Computed values

hydroxylated monoclinic HfO2(-111), with 2.3 terminal OH and 2.3 bridging OH per nm², F atom (bonded to Hf of the surface) of reacted ClF3 (split into ClF2 (on Hf) and F (on Hf)), coverage 0.76 per nm²; HSE06 ΔSCF on r2SCAN+rVV10 geometries (remark: not checked against measurements; other products may be lower); core-level F 1s binding-energy shift (relative to F bonded to Cl in gaseous ClF3, a mean over 3 such atoms) -4.34 eV